Compound  Symmetry  Functional  Result
LiTlBe₂Cl₆ (lithium thallium beryllium chloride)  #15  r2SCAN+rVV10  n(Tl 6s) per atom summed over filled states 2.0; occupied Tl 6s band centre relative to the VBM -2.59 eV; n(Tl 6p) per atom summed over filled states 0.7; n(Cl 3p) per atom summed over filled states 5.4; occupied Cl 3p band centre relative to the VBM -2.05 eV
CuAu-type copper indium selenide  -  r2SCAN+rVV10  n(Cu 3d) per atom summed over filled states 9.8; occupied Cu 3d band centre relative to E_F -1.86 eV; n(In 5s) per atom summed over filled states 1.1; occupied In 5s band centre relative to E_F -6.69 eV; n(In 5p) per atom summed over filled states 1.6; n(Se 4p) per atom summed over filled states 4.7
TaCoSi (tantalum cobalt silicide)  #11  DFT-r2SCAN  n(Ta 5d) per atom summed over filled states 4.2; occupied Ta 5d band centre relative to E_F -3.16 eV; n(Co 3d) per atom summed over filled states 8.0; occupied Co 3d band centre relative to E_F -2.16 eV; n(Si 3p) per atom summed over filled states 3.0; occupied Si 3p band centre relative to E_F -4.35 eV
Ca2AuSi2  C2/m  DFT-r2SCAN  n(Au 5d) per atom summed over filled states 9.7; occupied Au 5d band centre relative to E_F -5.25 eV; n(Si 3p) per atom summed over filled states 3.6; occupied Si 3p band centre relative to E_F -2.51 eV
yttrium platinum antimonide  #216  DFT-r2SCAN  n(Y 4d) per atom summed over filled states 2.1; occupied Y 4d band centre relative to the VBM -3.04 eV; n(Pt 5d) per atom summed over filled states 9.0; occupied Pt 5d band centre relative to the VBM -3.83 eV; n(Sb 5s) per atom summed over filled states 1.6; occupied Sb 5s band centre relative to the VBM -10.19 eV
K₂SnF₆·H₂O  #70  DFT-r2SCAN  n(K 3p) per atom summed over filled states 6.0; occupied K 3p band centre relative to the VBM -10.21 eV; n(Sn 5s) per atom summed over filled states 0.5; occupied Sn 5s band centre relative to the VBM -6.10 eV; n(Sn 5p) per atom summed over filled states 0.7; occupied Sn 5p band centre relative to the VBM -3.84 eV
C₂₆H₃₀N₈NiS₄  #2  r2SCAN+rVV10  n(H 1s) per atom summed over filled states 0.6; occupied H 1s band centre relative to the VBM -6.57 eV; n(S 3p) per atom summed over filled states 4.3; occupied S 3p band centre relative to the VBM -3.50 eV
Pd₁₅AuSn₄ intermetallic  #123  DFT-r2SCAN  n(Pd 4d) per atom summed over filled states 9.4; occupied Pd 4d band centre relative to E_F -2.62 eV; n(Au 5d) per atom summed over filled states 9.7; occupied Au 5d band centre relative to E_F -4.04 eV; n(Sn 5s) per atom summed over filled states 1.4; occupied Sn 5s band centre relative to E_F -7.71 eV
AgCr(PO₄)₂  #2  r2SCAN+U  n(O 2p) per atom summed over filled states 4.9; occupied O 2p band centre relative to E_F -3.49 eV
LuCo₃P₂ (lutetium cobalt phosphide)  #59  DFT-r2SCAN  n(Lu 5d) per atom summed over filled states 2.5; n(Lu 4f) per atom summed over filled states 14; occupied Lu 4f band centre relative to E_F -4.61 eV; n(Co 3d) per atom summed over filled states 7.9; occupied Co 3d band centre relative to E_F -2.22 eV; n(P 3p) per atom summed over filled states 3.7
Ba₂CuZnO₄ (barium copper zinc oxide)  #123  r2SCAN+U  n(Ba 5p) per atom summed over filled states 5.9; occupied Ba 5p band centre relative to the VBM -11.54 eV; n(Cu 3d) per atom summed over filled states 9.2; occupied Cu 3d band centre relative to the VBM -3.85 eV; n(Zn 3d) per atom summed over filled states 9.8; occupied Zn 3d band centre relative to the VBM -7.29 eV
disodium trititanate  #11  DFT-r2SCAN  n(Ti 3d) per atom summed over filled states 2.0; occupied Ti 3d band centre relative to the VBM -2.66 eV; n(O 2p) per atom summed over filled states 4.9; occupied O 2p band centre relative to the VBM -1.84 eV
C₁₃H₉CdNO₄  #15  r2SCAN+rVV10  n(N 2p) per atom summed over filled states 3.7; occupied N 2p band centre relative to the VBM -3.91 eV; n(H 1s) per atom summed over filled states 0.7; occupied H 1s band centre relative to the VBM -5.32 eV; n(Cd 4d) per atom summed over filled states 10; occupied Cd 4d band centre relative to the VBM -5.89 eV
Sc4AuZnGa2  R-3m  DFT-r2SCAN  n(Ga 4s) per atom summed over filled states 1.3; occupied Ga 4s band centre relative to E_F -6.69 eV; n(Ga 4p) per atom summed over filled states 2.9; occupied Ga 4p band centre relative to E_F -2.44 eV
Sc₃Co₈Sn intermetallic  #156  DFT-r2SCAN  n(Sc 3d) per atom summed over filled states 2.0; occupied Sc 3d band centre relative to E_F -2.32 eV; n(Co 3d) per atom summed over filled states 7.8; occupied Co 3d band centre relative to E_F -2.68 eV; n(Sn 5s) per atom summed over filled states 1.4; occupied Sn 5s band centre relative to E_F -8.60 eV
Tl₃Bi₃ZrTe₈ (thallium bismuth zirconium telluride)  #166  r2SCAN+rVV10  n(Zr 4d) per atom summed over filled states 2.7; occupied Zr 4d band centre relative to the VBM -2.32 eV; n(Te 5s) per atom summed over filled states 1.8; occupied Te 5s band centre relative to the VBM -10.70 eV; n(Te 5p) per atom summed over filled states 4.4; occupied Te 5p band centre relative to the VBM -2.17 eV
CoSc₂RhTe₂ (cobalt scandium rhodium telluride)  #6  DFT-r2SCAN  n(Co 3d) per atom summed over filled states 8.2; occupied Co 3d band centre relative to the VBM -1.42 eV; n(Sc 3d) per atom summed over filled states 2.0; occupied Sc 3d band centre relative to the VBM -2.35 eV; n(Rh 4d) per atom summed over filled states 8.5; occupied Rh 4d band centre relative to the VBM -2.77 eV
Fr₅Sb₂Br₁₂  #12  r2SCAN+rVV10  n(Sb 5s) per atom summed over filled states 1.9; occupied Sb 5s band centre relative to E_F -8.15 eV; n(Sb 5p) per atom summed over filled states 2.2; n(Br 4p) per atom summed over filled states 5.5; occupied Br 4p band centre relative to E_F -2.06 eV
Rb₃(B₁₂H₁₂)Br  #166  DFT-r2SCAN  n(Rb 4p) per atom summed over filled states 6.0; occupied Rb 4p band centre relative to the VBM -9.13 eV; n(B 2p) per atom summed over filled states 2.5; n(H 1s) per atom summed over filled states 1.0; occupied H 1s band centre relative to the VBM -2.99 eV; n(Br 4p) per atom summed over filled states 5.8
Zr₅CS₅  #12  DFT-r2SCAN  n(Zr 4d) per atom summed over filled states 3.0; n(C 2p) per atom summed over filled states 3.3; occupied C 2p band centre relative to E_F -3.97 eV; n(S 3p) per atom summed over filled states 4.6; occupied S 3p band centre relative to E_F -5.15 eV
FePaF₆ (iron protactinium fluoride)  #71  r2SCAN+U  n(F 2p) per atom summed over filled states 5.5; occupied F 2p band centre relative to the VBM -6.67 eV
Ba2CaCuMn2F14  C2/c  r2SCAN+U  n(F 2p) per atom summed over filled states 5.7; occupied F 2p band centre relative to the VBM -3.59 eV
C₁₄H₁₄Cl₂N₂OZn  #2  r2SCAN+rVV10  n(N 2p) per atom summed over filled states 3.6; occupied N 2p band centre relative to the VBM -4.98 eV; n(H 1s) per atom summed over filled states 0.7; occupied H 1s band centre relative to the VBM -5.67 eV; n(Zn 3d) per atom summed over filled states 10; occupied Zn 3d band centre relative to the VBM -5.46 eV
Pd₅PtAu₆ intermetallic  #71  DFT-r2SCAN  n(Pd 4d) per atom summed over filled states 9.4; occupied Pd 4d band centre relative to E_F -2.06 eV; n(Pt 5d) per atom summed over filled states 9.2; occupied Pt 5d band centre relative to E_F -2.34 eV; n(Au 5d) per atom summed over filled states 9.7; occupied Au 5d band centre relative to E_F -4.04 eV
Y₃P₂S  #164  DFT-r2SCAN  n(Y 4d) per atom summed over filled states 2.0; n(P 3p) per atom summed over filled states 4.0; occupied P 3p band centre relative to E_F -3.18 eV; n(S 3p) per atom summed over filled states 4.7; occupied S 3p band centre relative to E_F -5.12 eV
TiCoNi2  P4/mmm  DFT-r2SCAN  n(Ti 3d) per atom summed over filled states 3.0; occupied Ti 3d band centre relative to E_F -2.86 eV; n(Co 3d) per atom summed over filled states 7.9; occupied Co 3d band centre relative to E_F -2.15 eV; n(Ni 3d) per atom summed over filled states 8.8; occupied Ni 3d band centre relative to E_F -2.48 eV
Ni₂SbTe₂  #194  r2SCAN+rVV10  n(Ni 3d) per atom summed over filled states 8.9; occupied Ni 3d band centre relative to E_F -2.31 eV; n(Sb 5s) per atom summed over filled states 1.7; occupied Sb 5s band centre relative to E_F -9.97 eV; n(Sb 5p) per atom summed over filled states 3.3; occupied Sb 5p band centre relative to E_F -4.28 eV
ScHfZrCu  P4mm  DFT-r2SCAN  n(Sc 3d) per atom summed over filled states 1.8; occupied Sc 3d band centre relative to E_F -1.39 eV; n(Hf 5d) per atom summed over filled states 3.1; occupied Hf 5d band centre relative to E_F -1.94 eV; n(Zr 4d) per atom summed over filled states 3.2; occupied Zr 4d band centre relative to E_F -1.30 eV
K₂CeGe₂O₆  #12  r2SCAN+U  n(K 3p) per atom summed over filled states 6.0; occupied K 3p band centre relative to the VBM -12.40 eV; n(Ce 5d) per atom summed over filled states 1.5; occupied Ce 5d band centre relative to the VBM -3.17 eV; n(Ce 4f) per atom summed over filled states 0.8; occupied Ce 4f band centre relative to the VBM -1.82 eV
Y₇Co₂S₂ (yttrium cobalt sulfide)  #44  DFT-r2SCAN  n(Y 4d) per atom summed over filled states 2.1; occupied Y 4d band centre relative to E_F -1.70 eV; n(Co 3d) per atom summed over filled states 7.8; occupied Co 3d band centre relative to E_F -1.90 eV; n(S 3p) per atom summed over filled states 4.7; occupied S 3p band centre relative to E_F -4.85 eV
La₂PdGe (lanthanum palladium germanide)  #11  DFT-r2SCAN  n(Ge 4s) per atom summed over filled states 1.4; occupied Ge 4s band centre relative to E_F -8.12 eV; n(Ge 4p) per atom summed over filled states 3.0; occupied Ge 4p band centre relative to E_F -1.79 eV
CeCr₂IO₈  #65  DFT-r2SCAN  n(Ce 5d) per atom summed over filled states 1.3; occupied Ce 5d band centre relative to E_F -4.43 eV; n(Ce 4f) per atom summed over filled states 0.9; occupied Ce 4f band centre relative to E_F -2.36 eV; n(Cr 3d) per atom summed over filled states 4.0; occupied Cr 3d band centre relative to E_F -2.38 eV